With DD-PBE0 on HSE06 geometries, we obtain for oxygen-site nitrogen in cassiterite (SnO<sub>2</sub>) (charge 0, spin 1/2, about C2v symmetry, nucleus: Sn with 6 O at 2.04 to 2.07 Å, 4.7 Å from the atom with the most spin) (remark: the isotropic part lacks core polarization) an isotropic ¹¹⁹Sn hyperfine coupling a of 22.8 MHz and an axial ¹¹⁹Sn hyperfine coupling b (A∥ = a + 2b) of 0.62 MHz.